Computed values

crystal, system, functional, remark, result
Ge(100)(2×1) with two Br atoms per dimer (one on each Ge), "etch step (*Ge)2(*GeBr)GeBr + HF(g) → (*Ge)2GeBrF + *GeHBr (HF breaking the Ge-Ge dimer bond), periodic slab with a lateral area of 1.28 nm²", r2SCAN+rVV10, -, vibrational zero-point correction to ΔE‡ with respect to the pre-reaction adsorption complex -0.11 eV; ZPE(TS) − ZPE(separated reactants) -0.06 eV; zero-point contribution to the adsorption energy of the reactant 0.05 eV; change in zero-point energy from the separated reactants to the product 0.00 eV
"stepped silicon (001)-(2×1) surface, rebonded SB edge structure, all other surface sites capped by H", "reaction GeH3Cl(g) → GeH3* + Cl* (dissociative adsorption) at two neighbouring rebonded atoms at a step's foot (bare Si and bare Si), 4.73 nm² slab cell", r2SCAN+rVV10, -, ΔE_ZPE of the intrinsic activation barrier (adsorbed state → TS) -0.02 eV; ΔZPE of the transition state relative to the separated reactants -0.01 eV; ZPE contribution to the adsorption energy of the precursor state before reaction 0.01 eV; zero-point vibrational energy (ZPVE) correction to the reaction energy of the product relative to the separated reactants 0.02 eV
amorphous SiO2 surface with 1.4 free OH/nm², "etch step (*O)Si(OH)3 + H2O(g) → *OH + Si(OH)4(g) (H2O breaking the last Si-O back bond; once the site has reacted with 2 H2O), at the silicon atom originally bound to oxygen at 1.61, 1.63, 1.63 and 1.63 Å, with the 1.63 Å bond being cleaved, 1.45 nm² slab model", r2SCAN+rVV10, "one patch of a glass that a learned potential made; one site of one small amorphous model; the reference surface relaxed to a lower form; the surface is metastable, as it has a lower form", vibrational zero-point correction to ΔE‡ with respect to the pre-reaction adsorption complex -0.05 eV; ZPE(TS) − ZPE(separated reactants) 0.05 eV; zero-point contribution to the adsorption energy of the reactant 0.1 eV; ZPE correction to the reaction energy (separated reactants → separated products) 0.00 eV
GaAs(110) surface without adsorbates, "reaction AsH2C(CH3)3(g) → AsHC(CH3)3* + H* (dissociative adsorption; AsHC(CH3)3 goes to the Ga atom and H to the As atom) at two bonded surface atoms (bare Ga and bare As), 1.35 nm² slab cell", r2SCAN+rVV10, -, ΔE_ZPE of the intrinsic activation barrier (adsorbed state → TS) -0.10 eV; ΔZPE of the transition state relative to the separated reactants -0.08 eV; ZPE contribution to the adsorption energy of the precursor state before reaction 0.02 eV; zero-point vibrational energy (ZPVE) correction to the reaction energy of the product relative to the separated reactants 0.00 eV
β-Si3N4(0001) surface with 6.0 F atoms and 6.0 NH groups per nm², "etch step (*N)2(*NH)SiF + COF2(g) → (*N)2SiF2 + *NH(COF) (COF2 breaking the Si-N back bond (to *NH)), periodic slab with a lateral area of 1.50 nm²", r2SCAN+rVV10, -, vibrational zero-point correction to ΔE‡ with respect to the pre-reaction adsorption complex 0.01 eV; ZPE(TS) − ZPE(separated reactants) 0.04 eV; zero-point contribution to the adsorption energy of the reactant 0.02 eV; change in zero-point energy from the separated reactants to the product 0.08 eV
hydroxylated α-Al2O3 ((0001)) with surface densities of 5.1 terminal and 5.1 bridging OH per nm², "reaction O-H* + SiH3(NiPr2) → O-SiH3* + HNiPr2 (first ligand exchange), 1.37 nm² slab cell", r2SCAN+rVV10, -, "ΔE_ZPE of the intrinsic activation barrier (adsorbed state → TS) -0.11 eV; ΔZPE of the transition state relative to the separated reactants -0.06 eV; ZPE contribution to the adsorption energy of the precursor state before reaction 0.04 eV; ZPE correction to the reaction energy, separated reactants → separated products 0.04 eV"
"dimerized Si0.5Ge0.5(100) with OH at the Si end and H at the Ge end of each dimer, on alternating sides of the row", "etch step (*GeH)(*Si)2Si(OH) + HF(g) + HF(g) → (*GeH)(*Si)SiF(OH) + *SiH + HF(g) (HF breaking the Si-Si back bond, with a second HF as the proton's relay), initial d(Si–O) = 1.66 Å, d(Si–Si) = 2.35 and 2.36 Å, d(Si–Ge) = 2.47 Å at the reacting Si, 2.35 Å bond cleaved, 1.22 nm² supercell", r2SCAN+rVV10, one random arrangement of the alloy, vibrational zero-point correction to ΔE‡ with respect to the pre-reaction adsorption complex -0.17 eV; ZPE(TS) − ZPE(separated reactants) 0.00 eV; ZPE contribution to E_coads of both molecules before reaction 0.16 eV; ZPE correction to the reaction energy (separated reactants → separated products) 0.03 eV